Simulation summary

Compound; System; Functional; Remark; ΔE_seg, most stable site, referenced to the like site in bulk RuAl (negative for binding) [eV]
CsCl-type RuAl Σ3 (112)[1-10] symmetric tilt boundary with Ni replacing Al; segregant areal density 1.15 nm^-2; RPBE; "not checked against measurements; a lower, rearranged form isn't counted"; -0.25